Calculated properties

We ran PBE on InSc2AlN4 (P3m1) and found that its density is 4.285 g/cm3, its average nearest-neighbor distance is 2.039 Å, its unit-cell parameter a is 3.448 Å, its cell parameter along the c axis is 21.66 Å and its mean Sc-site bond distance (CN = 4) is 2.092 Å.
We ran B3LYP on TaVO5 (I4mm) and found that its calculated electronic band gap is 1.7 eV.
We ran PBE+D3(BJ) on rock salt CdTe and found that its density of electronic states g(E) within roughly 0.2 eV on either side of the Fermi level is 0.438 states/eV per atom and its average band velocity magnitude at EF is 5.706 10⁵ m/s.
We ran PBEsol on Ag3Cu3Sn2 (R-3m) and found that its density of electronic states g(E) within roughly 0.2 eV on either side of the Fermi level is 0.244 states/eV per atom.
We ran SevenNet-0 (machine-learned potential) on YScN2 (C2/m) (-0.8% strain applied along the [100] axis) and found that its atomic volume is 13 Å³/atom.
When GeSi3 (P-4m2) (under biaxial strain of +3% in the (100) plane) is calculated with LDA, the elastic strain energy is 22.48 meV per atom and the mean in-plane stress (negative in compression) is 5.757 GPa.
We ran r2SCAN on Al4PAs2Sb (P3m1) and found that its atomic volume is 24 Å³/atom.
We ran PBEsol on GaAlO3 (Cm) (+2% uniaxial strain along [001], other dimensions held) and found that its average nearest-neighbor distance is 1.838 Å, its minimum distance from Ga to its nearest neighbors is 1.828 Å and its maximum distance from Ga to its first-shell neighbors is 2.062 Å.